Calculated properties

Co4In2LaY2 [C2/m] was studied in PBEsol+DMFT, where its maximum PM-phase persistent d-shell moment equals 0.465 Bohr magnetons, its maximum short-time (τ = 0) d-shell moment equals 1.516 Bohr magnetons and its quasiparticle mass enhancement factor m*/m_b equals 1.609.

PtS4Zr [P2/m] (uniaxial strain ε = -0.5% along [001]) was studied in PET-OMat-S+D3(BJ) (machine-learned potential), where its average volume per atom equals 19.9 Å^3/atom.

CoNi8Pt2 [C2/m] (biaxial ε_∥ = -1%, (010) plane) was studied in PBEsol, where its density of states within about 0.4 eV of the Fermi energy equals 1.377 states/eV per atom, its spin polarisation near the Fermi level equals -56.59 %, its largest local spin magnetic moment μ_spin equals 1.880 Bohr magnetons, its strain energy equals 2.003 meV/atom and its avg. in-plane stress (+ = tension) equals -2.937 GPa.

Al3BN6Sc2 [R3] was studied in HSE12s, where its theoretical band gap equals 4.74 eV.

MoNb2V3 [R-3m] (-3% biaxial strain parallel to (0001), zero out-of-plane strain) was studied in r2SCAN+SOC, where its strain energy equals 42.39 meV/atom and its avg. in-plane stress (+ = tension) equals -15.42 GPa.

Within r2SCAN+D3(BJ), 1T-SnSe2 [P-3m1] is found to have an electron effective mass m* of 0.33 mₑ. When it is measured, the electron mass is 0.4 m_e (trigonal).

FePt9V2 [P4/mmm] was studied in PBEsol, where its compression modulus equals 268 GPa.

Hf5ZrSe8 [P1] (-0.5% uniaxial strain along [001]) was studied in PBEsol, where its theoretical band gap equals 0.00 eV.

C3Ge3Si2 [Fmm2] was studied in OFR2, where its E_form equals 0.27 eV per atom.

Within HSE06, AlGa2In2N5 [Immm] is found to have a theoretical band gap of 1.96 eV.

Within HSE06, Fe2Hf [Fd-3m] (remark: doubtful: it includes the strain energy of another functional's geometry) is found to have an E_form of -0.07 eV per atom.

CGaV2 MAX phase (biaxial ε_∥ = +2.4%, (10-10) plane) was studied in LDA, where its density of states within about 0.2 eV of the Fermi energy equals 0.612 states/eV per atom.

ordered Ta2Se0.25S0.75 [I4mm] (at 12 GPa) was studied in r2SCAN+rVV10, where its density of states within about 0.4 eV of the Fermi energy equals 0.437 states/eV per atom.

hexagonal GeMn3 was studied in r²SCAN, where its net spin moment equals 2.62 μB/atom. Measurements on GeMn3 (D0_22, I4/mmm) find a saturation moment per atom of 0.23 μB (298 K, composition Mn3.4Ge).

Within r²SCAN, HfZr2SiC4 [P3m1] (at 10 GPa) is found to have a theoretical minimum direct energy gap of 1.143 eV.

Mg5S4Te2Zn [P3m1] was studied in HSE06, where its theoretical minimum direct energy gap equals 1.733 eV and its m_h* (harmonic average over directions) equals 0.472 mₑ.

Within GFN1-xTB (tight binding), Ag5Cl4F [I4/mmm] (+2.4% biaxial strain parallel to (001), zero out-of-plane strain) is found to have a theoretical band gap of 1.62 eV.

Al2GaIn3Sb6 [Pmm2] was studied in PET-MAD-S 1.6 (machine-learned potential), where its G_Hill equals 22.91 GPa, its modulus of elasticity (Hill average) equals 58.86 GPa, its polycrystalline Poisson's ratio ν (Hill average) equals 0.284, its Vickers hardness (empirical model) equals 3.460 GPa, its longitudinal sound velocity v_l (polycrystalline) equals 3.834 km/s and its S-wave velocity of the polycrystalline material equals 2.104 km/s.

Ni4Pt7 [P-1] was studied in r²SCAN, where its lattice parameter along the a axis equals 4.631 Å, its cell length b equals 4.709 Å, its lattice parameter c equals 7.164 Å, its density equals 17.33 g/cm³ and its mean distance to the closest neighbouring atom equals 2.650 Å.

Within PET-OMAD-S (machine-learned potential), Au3Li7 [C2/m] (at the lattice parameters of Au3Ag7) is found to have a compression modulus of 25 GPa.

Within MACE-MPA-0 (machine-learned potential), Sr2IrGe [R3m] is found to have an E_form of -0.49 eV per atom.

Mg4NiO5 [C2/m] (120-degree spiral spin configuration) was studied in PBEsol+U, where its largest local spin magnetic moment μ_spin equals 1.659 Bohr magnetons and its energy relative to the FM-initialized state equals 4.486 meV per Ni atom.

FeNi4Pd4 [C2/m] was studied in PBEsol, where its lattice parameter along the a axis equals 8.114 Å, its cell length b equals 3.732 Å, its lattice parameter c equals 7.767 Å, its density equals 10.56 g/cm³, its mean distance to the closest neighbouring atom equals 2.535 Å and its conventional unit-cell parameter β equals 106.8 degrees.

Within r²SCAN, Ba4NiAsO8 [Cmmm] is found to have a net spin moment of 0.07 μB/atom.